r2SCAN meta-GGA run on Ir in Fm-3m, unsupported (111) film with a thickness of 1.78 nm, made, slab of 8 atomic layers, ordered F adlayer (7.8 atoms/nm²) on the top surface (remark: not checked against measurements) finished: adsorption energy per F atom (against ½ F2, negative if bound, without zero-point energy) = -2.47 eV
r2SCAN meta-GGA run on Li-Si co-doped wurtzite AlN with 12.5% Li and 25% Si on the cation sites, zero stress, one Al30Si12Li6N48 special quasirandom structure (SQS) (remark: the same calculation in r2SCAN+rVV10 missed its lab check) finished: optical permittivity perpendicular to c = 4.24, optical permittivity along c = 4.42
r2SCAN ΔSCF on HSE06 geometries run on all-amorphous La2O3-on-SiO2 stack, mean line of the regular O atoms inside the amorphous La2O3 in a stack (remark: one small model of the interface) finished: core-level O 1s binding energy (from the valence band maximum of amorphous La2O3, calibrated to one measured line) = 527.31 eV
rev-vdW-DF2 + harmonic transition-state theory run on inward diffusion of N at the Rh(100) surface, 1.7 N atoms/nm², from its most stable site on the surface to that up to 2.15 Å deep finished: log10 of the rate constant in s⁻¹ (200 °C) = -5.5, log10 of the rate constant in s⁻¹ (300 °C) = -2.3, log10 of the rate constant in s⁻¹ (400 °C) = -0.1
r2SCAN+rVV10 run on Pca2₁ HfO2 with 3.12% Sn on the cation sites, stress-free cell, one SQS of composition Hf31SnO64, uniform +P to -P reversal, polar ↔ spacer layers (remark: not checked against measurements) finished: switching barrier = 81.4 meV per formula unit, energy of the reversed state relative to the start, with the dopants left in place = -0.1 meV per formula unit, spontaneous polarization (half the charge switched along c) = 53.4 μC/cm²
PBEsol on rescaled r2SCAN geometries (VASP) run on GaSb in F-43m, Sc substituting for Ga at the (110) antiphase boundary, charge state 0, relative to its bulk site (remark: not checked against measurements) finished: site energy (1.0 Å from the fault's middle, beside 1 Ga and 3 Sb) = 0.496 eV, site energy (3.3 Å from the fault's middle, beside 4 Sb) = -0.039 eV
r2SCAN-D4//ωB97X-D3(BJ) run on Br⁻ formation from gaseous HfClBr2 by electron-induced ion-pair dissociation, leaving HfClBr⁺ (remark: not checked against measurements) finished: thermochemical threshold energy at 0 K = 8.71 eV
PBE0-D3(BJ) run on the gas-phase reaction GaCl3(SMe2) → GaCl3 + Me2S (remark: this method missed its lab check) finished: bond dissociation enthalpy at 298 K = 115.4 kJ/mol, reaction entropy at 298 K and 1 bar = 155 J/(mol K)